Relaxed structures from a DFT study of amorphous Rh35Ta65; melt-quenched

They can include metastable forms, forms that only their symmetry keeps from distorting, and reference structures, such as a clean host or a free molecule. Many lattices were held, and may come from another functional. Learned potentials proposed many of the starting structures, and made any amorphous part.

A cell of the glass (49 Rh and 91 Ta atoms), relaxed in PBEsol with its volume free:
140
Lattice="13.2257 0 0 0 13.2257 0 0 0 13.2257" pbc="T T T"
Ta 5.829 4.296 0.015
Ta 10.641 4.535 0.006
Rh 1.3 2.112 0.225
Rh 0.51 5.707 0.246
Ta 8.248 6.011 0.347
Ta 6.113 10.487 0.408
Ta 3.399 6.083 0.526
Rh 5.9 7.151 0.568
Ta 11.522 6.97 0.733
Rh 9.31 8.443 0.793
Ta 4.858 -0.001 0.984
Rh 3.734 2.473 1.041
Ta 7.906 13.057 1.043
Ta 12.345 1.379 1.195
Rh 12.27 11.729 1.161
Ta 8.192 3.316 1.343
Ta 1.841 12.783 1.46
Ta 3.922 8.635 1.564
Rh 12.296 9.126 1.57
Ta 9.474 10.796 1.937
Rh 2.013 4.45 2.018
Ta 1.419 10.069 2.005
Ta 12.577 4.325 2.117
Rh 6.026 2.256 2.275
Ta 7.306 8.298 2.36
Ta 10.352 0.177 2.496
Rh 10.329 2.954 2.512
Rh 6.855 5.487 2.524
Ta 9.719 5.695 2.636
Ta 1.41 7.023 2.677
Ta 1.584 2.061 2.81
Ta 4.414 4.231 2.771
Rh 6.97 10.935 2.803
Ta 4.098 11.136 2.862
Rh 4.565 6.783 3.115
Ta 10.427 8.394 3.242
Rh 3.629 0.649 3.32
Rh 13.172 12.916 3.293
Rh 8.239 1.454 3.564
Rh 12.221 6.492 3.604
Ta 6.241 13.182 3.578
Ta 12.201 1.973 3.922
Ta 11.612 10.855 3.875
Rh 2.899 8.744 4.045
Ta 8.172 4.021 4.23
Rh 0.171 8.971 4.203
Rh 5.679 9.028 4.159
Ta 1.81 11.341 4.518
Ta 0.784 4.029 4.556
Ta 8.93 12.268 4.574
Ta 11.153 4.36 4.839
Ta 8.476 9.571 4.82
Ta 5.519 2.434 4.861
Ta 2.783 5.726 4.853
Ta 7.477 6.927 4.885
Rh 5.643 5.091 4.975
Rh 3.046 2.632 5.311
Rh 9.971 6.687 5.301
Ta 1.169 0.64 5.418
Rh 11.398 13.123 5.395
Rh 6.351 11.38 5.459
Ta 9.657 2.029 5.609
Ta 4.162 13.182 5.714
Ta 0.214 6.405 5.86
Ta 4.043 10.292 5.882
Ta 4.356 7.388 6.012
Ta 11.617 8.531 6.005
Ta 7.145 0.593 6.301
Rh 12.876 2.332 6.403
Ta 1.65 8.931 6.434
Rh 13.102 11.022 6.361
Ta 10.37 10.896 6.72
Ta 7.072 3.8 6.826
Ta 6.317 9.039 6.842
Ta 4.222 4.4 7.022
Rh 1.541 4.099 7.085
Ta 9.563 4.756 7.068
Rh 6.591 6.307 7.313
Ta 8.896 8.069 7.349
Ta 2.387 11.921 7.404
Rh 12.12 4.91 7.549
Rh 7.965 10.937 7.587
Ta 9.583 0.161 7.688
Ta 12.582 13.164 7.714
Ta 2.293 1.621 7.755
Ta 5.223 1.874 7.803
Rh 2.51 6.436 7.761
Rh 10.852 2.474 7.943
Ta 5.234 11.744 8.082
Rh 11.561 9.395 8.375
Ta 0.409 7.515 8.526
Ta 3.568 9.175 8.558
Ta 8.376 2.565 8.832
Ta 10.95 6.779 8.841
Rh 7.132 0.039 8.872
Ta 0.758 10.309 8.916
Ta 13.202 2.668 9.021
Ta 4.776 6.611 9.069
Ta 8.322 5.684 9.241
Ta 3.099 3.863 9.43
Ta 6.832 8.418 9.423
Ta 5.95 4.16 9.529
Rh 0.71 5.047 9.553
Rh 3.982 0.701 9.651
Rh 9.616 11.859 9.719
Rh 0.764 12.994 9.668
Ta 9.549 9.188 9.963
Ta 10.683 4.174 10.057
Ta 10.965 1.155 10.226
Ta 7.21 10.991 10.211
Ta 2.977 11.735 10.259
Rh 6.327 1.922 10.438
Ta 11.879 11.415 10.374
Rh 1.825 1.963 10.703
Ta 2.31 6.787 10.672
Rh 4.926 10.164 10.722
Rh 12.58 8.597 10.815
Rh 2.167 9.344 10.872
Ta 8.371 0.469 11.206
Ta 12.584 6.11 11.31
Rh 6.754 6.169 11.302
Rh 4.279 5.162 11.386
Ta 9.803 6.803 11.461
Ta 8.247 3.802 11.603
Ta 5.625 12.658 11.709
Ta 12.623 3.156 11.833
Ta 4.219 2.151 11.898
Ta 4.451 8.041 11.9
Ta 13.137 0.364 11.982
Ta 1.983 4.196 12.113
Ta 7.58 8.54 12.053
Rh 2.697 13.212 12.324
Ta 0.495 10.856 12.418
Rh 8.489 10.999 12.438
Ta 10.983 9.634 12.483
Ta 10.605 12.47 12.685
Ta 10.073 1.904 12.825
Rh 6.857 1.733 12.966
Ta 3.339 10.725 13.136
Ta 1.526 8.185 13.174

A cell of the glass (49 Rh and 91 Ta atoms), relaxed in PBEsol with its volume free:
140
Lattice="13.2093 0 0 0 13.2093 0 0 0 13.2093" pbc="T T T"
Ta 4.399 2.776 0.132
Ta 2.496 9.943 0.053
Ta 11.997 10.382 0.095
Ta 5.872 11.498 0.153
Ta 6.692 4.511 0.317
Ta 1.485 1.436 0.519
Rh 7.601 8.998 0.486
Ta 8.916 6.446 0.747
Ta 11.198 4.37 0.854
Rh 0.78 11.796 1.008
Ta 11.597 0.987 1.109
Ta 8.8 2.887 1.194
Ta 11.889 7.324 1.211
Rh 10.257 11.925 1.195
Rh 6.199 6.891 1.32
Ta 6.566 1.327 1.515
Ta 4.032 5.46 1.502
Rh 0.589 9.038 1.624
Ta 4.055 0.427 1.794
Ta 9.991 9.206 1.815
Ta 1.022 5.406 2.022
Ta 5.416 9.515 2.043
Ta 7.847 11.296 2.047
Rh 13.071 2.854 2.138
Rh 3.259 11.136 2.233
Ta 2.647 3.023 2.319
Ta 2.97 8.033 2.399
Rh 5.288 3.329 2.822
Ta 1.203 0.3 2.885
Ta 9.305 0.501 2.886
Ta 7.519 4.946 2.926
Ta 12.217 11.692 2.888
Ta 7.837 8.04 3.039
Rh 10.414 3.147 3.153
Ta 10.169 6.288 3.203
Rh 5.638 11.935 3.251
Rh 12.287 5.059 3.602
Rh 2.924 5.526 3.828
Rh 0.561 7.277 3.799
Rh 7.804 2.461 3.89
Ta 11.9 8.875 3.912
Ta 1.426 10.237 3.864
Ta 5.378 6.968 4.022
Ta 11.854 1.053 4.065
Ta 9.815 11.022 4.114
Ta 5.796 1.08 4.32
Rh 3.082 1.447 4.358
Ta 4.328 9.646 4.492
Rh 7.039 9.977 4.478
Ta 0.7 2.93 4.568
Ta 3.468 12.3 4.69
Rh 9.615 8.554 4.849
Rh 7.824 12.512 4.866
Rh 8.176 6.339 5.155
Ta 3.687 3.619 5.335
Ta 6.275 4.346 5.31
Ta 2.615 7.761 5.288
Ta 9.314 4.074 5.386
Rh 9.663 1.348 5.515
Rh 12.403 10.913 5.53
Ta 0.858 12.878 5.507
Rh 11.69 3.512 5.718
Ta 1.146 5.437 5.836
Ta 11.276 6.465 5.886
Rh 4.181 5.945 6.307
Ta 6.722 8.154 6.32
Ta 13.164 8.519 6.438
Ta 5.508 11.433 6.401
Ta 2.193 10.232 6.496
Ta 10.492 12.363 6.565
Ta 8.509 10.361 6.721
Ta 4.915 1.115 6.771
Rh 12.373 1.061 6.763
Ta 2.086 2.072 6.905
Rh 7.577 2.603 6.852
Rh 4.455 8.688 7.185
Rh 9.33 7.633 7.298
Ta 7.682 0.086 7.394
Rh 2.85 12.593 7.412
Ta 7.728 5.404 7.562
Ta 5.316 3.575 7.835
Rh 11.149 10.019 7.839
Ta 10.351 2.233 7.876
Ta 13.015 3.534 7.851
Rh 10.442 5.007 7.918
Rh 13.033 6.117 8.041
Ta 2.35 7.378 8.122
Ta 0.204 11.632 8.117
Ta 2.564 4.408 8.186
Ta 4.975 6.124 8.661
Ta 6.362 10.185 8.663
Rh 0.902 0.906 8.864
Ta 3.262 10.191 8.922
Rh 3.568 1.568 9.028
Rh 7.089 7.539 9.008
Ta 5.105 12.593 9
Rh 11.297 12.833 8.969
Ta 0.503 9.076 9.117
Ta 11.355 7.622 9.25
Ta 8.911 11.613 9.196
Rh 6.369 1.684 9.402
Ta 8.608 3.304 9.392
Ta 9.14 9.14 9.511
Ta 9.116 6.278 9.999
Rh 4.861 8.257 10.141
Ta 8.991 0.757 10.183
Ta 12.155 1.775 10.171
Rh 0.959 3.872 10.183
Ta 2.451 12.537 10.155
Ta 11.468 4.462 10.284
Ta 6.76 4.787 10.309
Rh 2.954 5.887 10.413
Ta 11.571 10.526 10.421
Ta 0.568 6.386 10.456
Ta 4.356 3.457 10.589
Rh 6.9 12.315 10.923
Rh 2.443 8.508 10.981
Ta 2.136 1.811 11.245
Ta 6.97 9.463 11.226
Rh 1.002 10.755 11.182
Ta 4.447 10.825 11.167
Ta 4.86 0.6 11.701
Rh 10.812 12.805 11.795
Ta 7.166 2.313 11.903
Rh 11.001 6.297 11.91
Rh 7.215 6.906 11.925
Ta 12.967 8.378 11.954
Ta 0.067 13.029 11.956
Ta 10.227 2.358 12.071
Rh 8.974 4.557 12.055
Ta 4.746 5.754 12.069
Ta 10.007 8.522 12.113
Ta 9.028 10.94 12.28
Rh 12.835 2.908 12.479
Ta 2.189 4.214 12.765
Ta 4.804 8.393 12.85
Rh 0.043 5.557 12.875
Rh 2.99 12.496 12.87
Ta 2.215 7.044 13.091
Ta 8.492 0.249 13.166

A cell of the glass (49 Rh and 91 Ta atoms), relaxed in PBEsol with its volume free:
140
Lattice="13.2322 0 0 0 13.2322 0 0 0 13.2322" pbc="T T T"
Rh 11.236 2.363 0.081
Rh 1.153 9.106 0.077
Ta 8.472 2.041 0.246
Rh 8.86 12.534 0.233
Rh 9.687 6.098 0.395
Rh 12.047 7.601 0.42
Ta 3.227 2.021 0.479
Ta 0.419 1.379 0.946
Ta 4.718 4.84 0.869
Ta 11.221 13.041 0.882
Ta 7.652 10.41 1.018
Rh 12.009 10.355 1.004
Ta 5.36 7.886 1.242
Ta 3.529 10.453 1.17
Ta 1.221 6.401 1.38
Rh 2.134 12.672 1.487
Ta 6.686 0.455 1.663
Ta 9.838 3.898 1.751
Rh 12.982 3.798 2.047
Ta 10.181 8.478 2.031
Rh 7.087 3.118 2.215
Rh 2.472 4.329 2.172
Rh 9.887 11.195 2.24
Ta 7.089 5.696 2.291
Ta 11.582 5.981 2.349
Rh 2.779 8.219 2.317
Ta 0.883 10.019 2.492
Rh 5.661 10.696 2.507
Ta 4.525 2.614 2.726
Ta 4.419 13.084 2.719
Rh 11.737 1.655 2.82
Rh 7.36 8.261 2.779
Ta 9.263 1.236 2.871
Ta 13.132 12.56 2.975
Ta 1.681 2.033 3.231
Rh 0.058 7.742 3.287
Ta 4.018 6.12 3.406
Rh 9.282 6.345 3.634
Rh 11.783 9.951 3.717
Ta 7.685 12.133 3.684
Ta 2.928 11.157 4.013
Ta 5.034 8.857 4.117
Ta 0.58 5.357 4.176
Ta 9.08 9.585 4.151
Ta 6.499 1.281 4.446
Ta 8.395 3.739 4.432
Ta 11.21 4.135 4.38
Ta 5.741 4.137 4.546
Ta 10.645 12.148 4.473
Ta 7.05 6.666 4.919
Ta 2.247 8.24 4.875
Ta 3.024 3.88 5.007
Ta 11.328 7.194 4.981
Rh 1.078 0.12 5.12
Ta 3.597 0.847 5.078
Ta 11.875 1.176 5.272
Ta 0.612 10.655 5.329
Ta 5.508 11.749 5.312
Rh 9.076 1.006 5.385
Ta 0.596 2.986 5.714
Ta 4.542 6.762 6.134
Rh 9.1 8.065 6.073
Rh 6.635 9.15 6.079
Ta 8.572 11.114 6.2
Rh 0.083 7.876 6.359
Ta 3.918 9.845 6.412
Ta 11.269 9.924 6.372
Rh 4.831 2.543 6.509
Ta 9.402 5.424 6.477
Ta 1.851 5.854 6.556
Rh 10.159 3.018 6.682
Rh 2.822 12.2 6.751
Rh 6.544 4.912 6.862
Ta 12.275 5.241 6.897
Rh 7.247 13.018 6.884
Ta 7.401 2.39 7.061
Rh 10.831 12.768 7.08
Ta 2.367 1.713 7.527
Ta 0.32 12.766 7.512
Rh 0.807 10.087 7.83
Ta 5.024 0.16 7.909
Ta 12.338 2.477 7.91
Ta 3.934 4.467 7.934
Ta 7.494 7.233 7.933
Ta 2.629 8.06 7.933
Ta 10.637 7.383 8.121
Rh 5.156 8.266 8.215
Rh 1.428 4.047 8.259
Rh 8.811 9.562 8.261
Ta 6.352 10.638 8.381
Rh 8.214 4.288 8.823
Ta 9.574 2.025 8.933
Ta 3.234 10.728 8.912
Rh 5.501 2.73 9.044
Ta 13.197 7.31 8.985
Ta 11.754 10.341 8.993
Ta 9.204 12.047 9.045
Rh 10.865 4.806 9.051
Rh 2.916 13.188 9.436
Ta 11.636 0.141 9.452
Ta 5.844 5.553 9.507
Rh 7.252 0.427 9.553
Rh 0.72 1.462 9.691
Ta 2.759 6.224 10.066
Ta 0.015 4.621 10.222
Ta 0.622 11.825 10.215
Rh 6.887 8.443 10.286
Ta 2.784 3.03 10.388
Ta 1.491 9.078 10.429
Rh 5.231 11.748 10.366
Rh 4.183 8.749 10.498
Ta 9.615 8.799 10.488
Rh 11.628 2.584 10.596
Ta 8.254 6.157 10.63
Ta 4.719 1.211 10.946
Ta 7.338 2.775 10.872
Ta 10.994 6.547 11.216
Ta 7.91 10.834 11.158
Ta 9.612 0.792 11.347
Rh 4.807 4.104 11.441
Ta 10.876 11.526 11.481
Ta 12.254 9.256 11.556
Ta 9.755 3.967 11.654
Ta 3.043 10.975 11.736
Ta 0.556 6.86 11.784
Rh 12.508 0.427 11.902
Ta 2.056 0.455 11.907
Ta 5.48 6.728 11.935
Rh 0.719 2.754 12.061
Ta 6.819 13.15 12.088
Ta 2.256 4.835 12.537
Ta 5.58 9.801 12.465
Ta 3.155 7.769 12.717
Ta 7.914 7.892 12.919
Rh 9.861 9.558 12.916
Ta 7.348 4.689 13.01
Ta 12.35 4.749 13.034
Ta 0.492 11.61 13.068
Rh 4.48 12.75 13.147
Rh 5.778 2.276 13.2
